DFT results

HSE06 run on monoclinic W2O5 in P2/m, monoclinic finished: maximum absolute site-projected moment within W spheres = 0.46 μB